First-principles data

With r2SCAN molecular dynamics, we obtain for the recoil ejection of HfF from the surface of OH-covered amorphous HfO2 (6.7 nm⁻²) whose OH was then replaced by F at 1.7 nm⁻² (single trajectory, 17.91 eV kick to the whole HfF group along the outward normal (5 Hf-O surface bonds, Hf 3.22 Å below the topmost atom), 1.19 nm² cell at 0 K, fragment taken as the kicked atoms with the ligands they carried, less any lost on the way) (remark: may be off, as the trajectory didn't conserve energy well; a learned potential made the glass) a restoring force on the departing fragment at 13.3 fs of 5.74 eV/Å, a restoring force on the departing fragment at 26.8 fs of 6.97 eV/Å, a restoring force on the departing fragment at 41.8 fs of 5.87 eV/Å, a restoring force on the departing fragment at 58.3 fs of 2.56 eV/Å, a restoring force on the departing fragment at 77.8 fs of 5.03 eV/Å and a restoring force on the departing fragment at 101.8 fs of 2.86 eV/Å.